Calculated properties

With r2SCAN + a wind-force scattering model, we obtain for the jump of one host Ti atom into a neighboring Ti vacancy in TiSi2 in Cmcm (3.31 Å jump with fractional vector 0, -0.21, 0.5) (remark: this method missed its lab check; its sign is often wrong in transition metals) an electron-wind coefficient K = Z*_wind ρ for current along the jump (negative for a push along the electron flow) of 318 micro-ohm cm, a K (= Z*_w·ρ, I ∥ b, negative along the electron flow) of 517 micro-ohm cm and a wind-force parameter K = Z*_w ρ for c-axis current (negative when the electron wind pushes the atom along the electron flow) of -170 micro-ohm cm.